Compound  System  Method  Shortest adsorbate–surface N–W distance [Å]
pyridine adsorbed on W(110), with half a layer of O in threefold hollows (2×1)  0.88 intact molecules per nm²  vdW-DF2  2.42